DFT-PBEsol run on Sr2TiNbO6 (P4/mmm), uniaxially strained by -1.5% along [100] finished: volume per atom = 12 Å³/atom
PET-OMAD-S (machine-learned potential) run on beta-diniobium nitride, biaxially strained by -1.2% in the (0001) plane finished: strain energy = 3.930 meV/atom, avg. in-plane stress (+ = tension) = -4.035 GPa
DFT-r2SCAN run on MoTe2 (molybdenum ditelluride), atomically thin sheet (remark: without LO-TO splitting) finished: highest Γ-point phonon frequency = 293 cm^-1
rigid-ion Morse (force field) run on ordered Sn0.25Si0.75O2 (C2) (remark: without LO-TO splitting) finished: highest Γ-point phonon frequency = 1057 cm^-1
DFT-PBE run on Sc2Ru3Cu3C2 (P4mm) (remark: doubtful) finished: energy difference ΔE with respect to the P-4m2 ordered configuration = -15.86 meV/atom
rigid-ion Morse (force field) run on BaSrZr2O6 (Pmm2) (remark: doubtful) finished: Hill shear modulus = 101.7 GPa, Young's modulus (Voigt–Reuss–Hill average) = 257.0 GPa, second-order elastic constant C11 = 387.1 GPa, second-order elastic constant C12 = 78.60 GPa, second-order elastic constant C13 = 77.20 GPa, second-order elastic constant C33 = 387.8 GPa
r²SCAN+D3(BJ) run on CdZnSe2 (P-4m2) finished: volume per atom = 25 Å³/atom
GW (G0W0@PBE) run on In2GaYN4 (Pm), uniaxially strained by +2% along [001] finished: computed minimum direct band gap = 1.147 eV
DFT-r2SCAN run on WMo2Al (Ama2), +2.4% uniaxial strain along [001] finished: volume per atom = 15 Å³/atom
HSE06@PBE run on ordered Mg0.5Zn0.5Se (Cm) finished: computed minimum direct band gap = 2.826 eV
DFT (LDA) run on HfGeO4 (hafnium germanate) (Cmmm), biaxially strained by +1.5% in the (001) plane finished: a-axis lattice constant = 6.551 angstrom, lattice parameter b = 6.675 angstrom, c = 2.995 angstrom, mass per unit volume = 7.991 g/cm^3, average nearest-neighbor distance = 1.937 angstrom, minimum first-shell distance around O = 1.904 angstrom
WC run on TiNiSi2 (P4/mmm), uniaxially strained by +1% along [001] finished: density of states N(E) averaged over approximately EF ± 0.2 eV = 0.478 states/eV per atom
rev-vdW-DF2 run on TaWSe4 (P-6m2) finished: ΔEf = -0.7 eV atom⁻¹
DFT-PBEsol run on AlMoCo6 (P4/mmm) (remark: doubtful: it includes the strain energy of another functional's geometry) finished: ΔEf = -0.1 eV atom⁻¹
HSE06@PBE run on Cs2PtC2 (P-3m1) finished: computed minimum direct band gap = 2.076 eV
WC run on Zr2Al (I4/mcm), +0.5% biaxial strain in the (001) plane finished: density of states N(E) averaged over approximately EF ± 0.2 eV = 1.145 states/eV per atom